DFT results

TiTa2NbC4 in P-1 by LAK => mean density of states in a window of roughly ±0.4 eV centred on EF 0.301 states/eV per atom
NiCu in P-6m2, Co substituting for Cu, 8.33% Co by DFT (PBEsol) => mean density of states in a window of roughly ±0.4 eV centred on EF 1.109 states/eV per atom, electron spin polarization in an energy window around EF -35.01 %, total spin magnetic moment of the cell 4.961 Bohr magnetons
ScAlAs2 in R-3m, Zn-on-Al substitution, 1 in 7 by vdW-DF => mean density of states in a window of roughly ±0.4 eV centred on EF 0.191 states/eV per atom
L12 Ni3Fe, neutral vacant Ni site, 32-atom cell by DFT (PBEsol) => mean density of states in a window of roughly ±0.4 eV centred on EF 0.862 states/eV per atom, electron spin polarization in an energy window around EF -55.53 %, total spin magnetic moment of the cell 37.16 Bohr magnetons, max. atomic spin moment ms 2.878 Bohr magnetons
Li2Ga2SiGe in P-4m2, neutral Ga on the Si site, 24-atom cell by optB88-vdW => mean density of states in a window of roughly ±0.4 eV centred on EF 0.105 states/eV per atom
Hf2TiC3 in P-3m1, Mn substituting for Ti, 1 in 4 by DFT (PBEsol) => mean density of states in a window of roughly ±0.4 eV centred on EF 0.174 states/eV per atom, electron spin polarization in an energy window around EF -4.02 %, total spin magnetic moment of the cell 2.593 Bohr magnetons, max. atomic spin moment ms 2.427 Bohr magnetons
Sr4Bi3 in I-43d, neutral vacant Sr site, 28-atom cell by WC (remark: doubtful: the average over energy may be far from the value at the Fermi level itself, and can even change the other way) => mean density of states in a window of roughly ±0.4 eV centred on EF 0.685 states/eV per atom
WMo2VS6O2 in Cm by PBE+D3(BJ) => mean density of states in a window of roughly ±0.4 eV centred on EF 0.170 states/eV per atom, enthalpy of mixing ΔH_mix from the Cm end members WMo2VS8 and WMo2VO8 39.69 meV/atom
Ge2Sn3 in C2/m by revPBE+D3(BJ) => mean density of states in a window of roughly ±0.4 eV centred on EF 0.072 states/eV per atom
NiMoP2 in P6_3/mmc, Mn-on-Mo substitution, 1 in 8 by DFT (r2SCAN) => mean density of states in a window of roughly ±0.4 eV centred on EF 0.320 states/eV per atom, electron spin polarization in an energy window around EF 7.22 %, max. atomic spin moment ms 2.591 Bohr magnetons
Hf3Ti2N5 in R-3m by DFT (PBE) => mean density of states in a window of roughly ±0.4 eV centred on EF 0.363 states/eV per atom
Ge2Si3C3Sn2 in R3m by PBE+rVV10L => mean density of states in a window of roughly ±0.4 eV centred on EF 0.095 states/eV per atom
Ca2AsP5 in Cm by TPSS => mean density of states in a window of roughly ±0.4 eV centred on EF 0.055 states/eV per atom
TiTaC2 in Pmmn, vanadium-on-Ti substitution, 1 in 8 by DFT (r2SCAN) => mean density of states in a window of roughly ±0.4 eV centred on EF 0.293 states/eV per atom
SnSi5C4Ge2 in P3m1 by DFT (r2SCAN) => mean density of states in a window of roughly ±0.4 eV centred on EF 0.149 states/eV per atom
Mo3Ru in Fm-3m by DFT (PBE) => mean density of states in a window of roughly ±0.4 eV centred on EF 1.338 states/eV per atom, Voigt–Reuss–Hill shear modulus 84.81 GPa, Hill Young's modulus EH 229.8 GPa, Poisson's ratio (Hill) 0.355, longitudinal sound velocity vl (polycrystalline) 5.996 km s⁻¹, speed of sound (shear waves, polycrystal) 2.842 km s⁻¹